Task: estimate the ωB97M-V/SMD//B3LYP-D4 result for the aqueous cleavage of the Si-O bond of Si(OH)3-OAl(OH)3⁻ (a cluster model of a silicate of Al) by OH⁻ (3 further explicit waters, etchant at 1 mol/L, associative path) (remark: this method missed its lab check; continuum solvation is poor at so high a charge; includes the metal's uptake of water; the metal may hold too few waters; forms with a further bridge, which can be much lower, were left out).
Answer: Gibbs free energy of the second intermediate (adduct) relative to the separated reactants at 25 °C 49.9 kJ/mol and ΔG(separated reactants → Si-O cleavage TS3) at 25 °C 62.6 kJ/mol

Task: estimate the PBE0-D3(BJ)/SMD//B3LYP-D4 result for the cleavage of the Si-N bond in Si(NHSiH$_3$)$_2$(OH)-NHSiH$_3$ (Si3N4 cluster model) by aqueous HF in the presence of HCl (3 further explicit waters, etchant at 1 mol/L, its parts already together, associative path) (remark: this method missed its lab check).
Answer: Gibbs free energy of the second intermediate (adduct) relative to the separated reactants at 25 °C -9.7 kJ/mol and relative free energy ΔG of the adduct INT3 at 25 °C with the separated reactants as reference -28.6 kJ/mol